Simulation summary

HSE06+SOC predicts that the InxAl1−xAs (x = 0.625)–In0.75Al0.25As0.625P0.375 heterointerface, (001) orientation, at the in-plane lattice constant of InP has a conduction band offset ΔEc (positive if lower in In0.625Al0.375As) of -0.007 eV, a valence band offset ΔEv (positive if lower in In0.75Al0.25As0.625P0.375) of 0.092 eV, a computed band gap of In0.625Al0.375As of 1.149 eV and a computed band gap of In0.75Al0.25As0.625P0.375 of 1.234 eV.
r²SCAN+rVV10 predicts that Fm-3m Co2MnGa(100) on Pnma CaSnO3(010) has a shortest distance across the interface of 1.92 Å and a dipole-induced potential shift at the interface of 0.08 eV.
r²SCAN+rVV10 gives Fddd TiGe2(001) on I4/mmm Ca2ZnN2(001) (remark: this method failed a lab check: work of separation) an interface separation energy of 1.30 J/m^2.
r²SCAN+rVV10 with HSE06 band edges predicts that ScS(100) (Fm-3m) on Mg2NF(001) (I41/amd) (remark: this method failed a lab check: a barrier's change between two metals on one substrate) has a Schottky barrier to the conduction band of 0.96 eV and a Schottky barrier to the valence band of 2.71 eV.
r²SCAN with HSE06 band edges gives the crystalline W3Mo–amorphous HfO2 interface, with 7 O/nm² at the interface (remark: a learned potential made the glass; doubtful) a Schottky barrier to the valence band of 3.855 eV.
r2SCAN predicts that Nb3Au on Ga2AsP(001) has an interfacial energy γ of 0.55 J/m^2.
r²SCAN+rVV10 gives SrZrO3(110) (Pm-3m)/Na2Te(110) (Fm-3m) an interface separation energy of 0.89 J/m^2, a shortest distance across the interface of 2.19 Å and a dipole-induced potential shift at the interface of 0.50 eV.
r²SCAN+rVV10 with HSE06 band edges predicts that single-layer MoTe2 supported on TiSe2 (remark: this method failed a lab check: a barrier's change between two contacts, against spectra) has a Schottky barrier to the conduction band of 1.365 eV and a Schottky barrier to the valence band of 0.011 eV.
r²SCAN+rVV10 gives a film of Fe(110) on C54-type TiSi2(010) a metal–substrate distance of 1.66 Å.
r²SCAN+rVV10 predicts that Ir(001) on Al2O3(01−12) (corundum structure) (remark: this method failed a lab check: a work of adhesion's change between two substrates) has a work of interfacial separation per unit area of 1.91 J/m^2, an adhesion energy Wad (capped at twice the metal's surface energy) of 1.91 J/m^2 and a Young contact angle θY of 118 deg.
r²SCAN+rVV10 predicts that Cr(110) on NaCl(001) (rock salt structure) has a metal–substrate distance of 2.15 Å.
r²SCAN+rVV10 predicts that Cu(001) on Si-ended CoSi(111) (FeSi structure) has a work of interfacial separation per unit area of 3.34 J/m^2, an adhesion energy Wad (capped at twice the metal's surface energy) of 3.34 J/m^2, a Young contact angle θY of 49 deg and a metal–substrate distance of 0.98 Å.
r²SCAN+rVV10 gives In(101) (I4/mmm)/CdGeAs2(101) (I-42d) (remark: this method failed a lab check: work of separation) an interface separation energy of 0.85 J/m^2.
r²SCAN with HSE06 band edges gives the interface between ScPt and AlGaN2(000-1) (remark: this method failed its lab check) a Schottky barrier to the conduction band of 1.54 eV and a Schottky barrier to the valence band of 2.64 eV.
r²SCAN+rVV10 gives FeNi3(111) (Pm-3m)/AlTaO4(010) (Pbcn) (remark: this method failed a lab check: work of separation) an interface separation energy of 1.52 J/m^2.
r²SCAN+rVV10 gives Ni(110) (Fm-3m)/SiC(110) (F-43m) (remark: this method failed a lab check: work of separation) an interface separation energy of 3.58 J/m^2.